Calculations on Si₃H₈* dissociation to SiH₃SiH₂SiH₂* and H* on the Ni/Si-terminated NiSi(111) surface with 2.6 preadsorbed Si atoms per nm² (simulation cell of 1.16 nm² in the surface plane) with r²SCAN+rVV10//rev-vdW-DF2 (remark: the same calculation in rev-vdW-DF2 missed its lab check on clean surfaces' barriers; it binds differently on the clean surface) yield a change in transition-state energy from the clean surface, with both energies relative to the gas of 0.76 eV. Calculations on the splitting of adsorbed Al(CH₃)₂ClI into adsorbed Al(CH₃)₂Cl and one iodine adatom on the Al-terminated (001) face of theta-phase CuAl₂ precovered with chlorine at an areal density of 8.2 atoms/nm² (simulation cell of 1.46 nm² in the surface plane) with RPBE//rev-vdW-DF2 (remark: the surface itself rearranges; the layer rearranges into a higher form than its reference, and a lower one may exist; only an estimate, as no saddle converged; it binds differently on the clean surface; the top lies below the separated reactants or products) yield a change in transition-state energy from the clean surface, with both energies relative to the gas of 1.91 eV. With optB88-vdW//rev-vdW-DF2, we obtain for the reaction H2* → 2 H* on Ru(0001) precovered with 11.8 O per nm² (1.02 nm² cell) (remark: the same calculation in rev-vdW-DF2 missed its lab check on clean surfaces' barriers; it binds differently on the clean surface) a change in transition-state energy from the clean surface, with both energies relative to the gas of 0.69 eV. With RPBE//rev-vdW-DF2, we obtain for H transfer to the surface (Si₃H₈* → SiH₃SiH₂SiH₂* + H*) on the Si-terminated C54-TiSi₂(111) slab with a preadsorbed Si adlayer of 8.8 atoms nm⁻² (simulation cell of 1.36 nm² in the surface plane) (remark: it binds differently on the clean surface) a change in transition-state energy from the clean surface, with both energies relative to the gas of 0.73 eV. With optB88-vdW//rev-vdW-DF2, we obtain for the reaction HCOOH* → HCOO* + H* on Mo(110) precovered with 10.7 F per nm² (1.12 nm² cell) (remark: the same calculation in rev-vdW-DF2 missed its lab check on clean surfaces' barriers; the layer has a lower arrangement that the search missed; the barrier may be too high, as the path starts above the reactants' lowest state) a change in transition-state energy from the clean surface, with both energies relative to the gas of 0.42 eV. With rev-vdW-DF2, we obtain for the reaction Rh(acac)(cod)* → Rh(acac)* + cod* on Rh(111) precovered with 2.5 CH3 per nm² (1.57 nm² cell, acac: acetylacetonate, cod: 1,5-cyclooctadiene) (remark: this method missed its lab check on clean surfaces' barriers; the search may have missed a lower arrangement of the layer; the clean surface's value is doubtful; DFT didn't follow the whole path) a change in transition-state energy from the clean surface, with both energies relative to the gas of 0.19 eV. With optB88-vdW//rev-vdW-DF2, we obtain for the reaction Ru(acac)2(CO)2* → Ru(acac)2(CO)* + CO* on Al-terminated RuAl(100) precovered with 1.9 acac per nm² (1.61 nm² cell, acac: acetylacetonate) (remark: the same calculation in rev-vdW-DF2 missed its lab check on clean surfaces' barriers; the barrier may be too high, as the path starts above the reactants' lowest state; the saddle has no imaginary mode on a rigid slab; the clean surface was searched harder than the layer; it binds differently on the clean surface) a change in transition-state energy from the clean surface, with both energies relative to the gas of 0.10 eV. Calculations on the reaction Al(C2H5)3* → Al(C2H5)2* + C2H5* on Al/Ni-terminated NiAl(110) precovered with 1.8 (Cp) per nm² (simulation cell of 1.64 nm² in the surface plane) with rev-vdW-DF2 (remark: this method missed its lab check on clean surfaces' barriers; only an estimate, as no saddle converged; the clean surface's cell may differ in width) yield a change in transition-state energy from the clean surface, with both energies relative to the gas of 0.03 eV.